* bare (100)-oriented germanium surface with asymmetric dimers in a primitive (2×2) pattern, surface Ge atom (bonded to 3 Ge, and to C of the adsorbate; 0.5 Å below the adsorbate-free surface's top heavy atom) beside intact adsorbed acetone, θ = 0.78 nm⁻²: PBEsol ΔSCF on r²SCAN+rVV10 geometries (remark: a 3p hole stands in for the 3d one) core-level Ge 3d5/2 binding energy (from the vacuum level of the adsorbate-free surface, calibrated to one measured line) 33.64 eV, core-level Ge 3d5/2 binding-energy shift (relative to the substrate's own line) -0.18 eV